Simulation summary

Calculations on Sr₈Ga₃ [P-1] with DFT-r2SCAN yield a net magnetization of 0.0 Bohr magnetons per atom.
With DFT-r2SCAN, we obtain for Li₃Cd₂PtO₆ [C2/m] a net magnetization of 0.1 Bohr magnetons per atom.
Calculations on Sc₅ZrAl₃ [P6₃/mcm] with DFT-r2SCAN yield a net magnetization of 0.1 Bohr magnetons per atom.
Calculations on Cs₂CeNp₃O₁₂ [R-3m] with DFT-r2SCAN yield a net magnetization of 0.1 Bohr magnetons per atom.
Calculations on Cs₂MnBr₂Cl₄ [I4/mmm] with r2SCAN+U+rVV10 yield a net magnetization of 0.0 Bohr magnetons per atom.
Calculations on Ag4CuCl7 [Cm] with r2SCAN+U+rVV10 yield a net magnetization of 0.1 Bohr magnetons per atom.
With DFT-r2SCAN, we obtain for SrLa2Ni [C2/m] a net magnetization of 0.0 Bohr magnetons per atom.
Calculations on Sr₂ScNpS₆ [P2₁/c] with DFT-r2SCAN yield a net magnetization of 0.0 Bohr magnetons per atom.
With DFT-r2SCAN, we obtain for TiTa4Nb5 [P4/mmm] a net magnetization of 0.0 Bohr magnetons per atom.
With r2SCAN+U, we obtain for CaVSi₄O₁₀ [P4/ncc] a net magnetization of 0.0 Bohr magnetons per atom.
With r2SCAN+rVV10, we obtain for K2PaU2Se6 [C2/m] a net magnetization of 0.6 Bohr magnetons per atom.
Calculations on CoInTiSe3 [P21/m] with DFT-r2SCAN yield a net magnetization of 0.0 Bohr magnetons per atom.
With r2SCAN+U+rVV10, we obtain for Tl₂PbMnBr₆ [R-3] a net magnetization of 0.0 Bohr magnetons per atom.
With r2SCAN+U+rVV10, we obtain for TlAg₂VCl₆ [P1] a net magnetization of 0.2 Bohr magnetons per atom.
With DFT-r2SCAN, we obtain for CsRbNbF₆ [P-31c] a net magnetization of 0.1 Bohr magnetons per atom.
With DFT-r2SCAN, we obtain for LiPuSe2 [R-3m] a net magnetization of 1.2 Bohr magnetons per atom.
Calculations on OsOF₃ [Cmcm] with r2SCAN+rVV10 yield a net magnetization of 0.0 Bohr magnetons per atom.
Calculations on RbPtNpS3 [Cmcm] with r2SCAN+rVV10 yield a net magnetization of 0.0 Bohr magnetons per atom.
Calculations on Sr₂MnInTe₅ [Cmc2₁] with r2SCAN+rVV10 yield a net magnetization of 0.4 Bohr magnetons per atom.
Calculations on Rb₂VPoSe₂ [C2/m] with r2SCAN+rVV10 yield a net magnetization of 0.0 Bohr magnetons per atom.
With DFT-r2SCAN, we obtain for Y₂ZrZn₃ [P-3m1] a net magnetization of 0.0 Bohr magnetons per atom.
With DFT-r2SCAN, we obtain for ZrMoCr₄ [F-43m] a net magnetization of 0.0 Bohr magnetons per atom.
Calculations on HfCo₃B [Pm-3m] with DFT-r2SCAN yield a net magnetization of 0.0 Bohr magnetons per atom.
Calculations on Ti₂CrRh [P4/mmm] with DFT-r2SCAN yield a net magnetization of 0.2 Bohr magnetons per atom.
Calculations on Y₆FeAs₂ [Pmc2₁] with DFT-r2SCAN yield a net magnetization of 0.3 Bohr magnetons per atom.
With r2SCAN+rVV10, we obtain for K₃PoS₂ [P-62m] a net magnetization of 0.0 Bohr magnetons per atom.
Calculations on Na₃TiV₂O₆ [C2/m] with r2SCAN+U yield a net magnetization of 0.0 Bohr magnetons per atom.
Calculations on Cs₃K₃CoF₈ [C2/m] with r2SCAN+U yield a net magnetization of 0.2 Bohr magnetons per atom.
With DFT-r2SCAN, we obtain for CoNi [C2] a net magnetization of 1.3 Bohr magnetons per atom. Experimentally, CoNi (Fm-3m) has a saturation moment per atom of 1.2 μB (extrapolated to 0 K and infinite field, magnetic induction).
With r2SCAN+U, we obtain for Na₂MgCrF₇ [Imma] a net magnetization of 0.3 Bohr magnetons per atom.
Calculations on Ag₃SbF₁₂ [P-1] with DFT-r2SCAN yield a net magnetization of 0.0 Bohr magnetons per atom.
With DFT-r2SCAN, we obtain for YSc₂Mg [I4/mmm] a net magnetization of 0.0 Bohr magnetons per atom.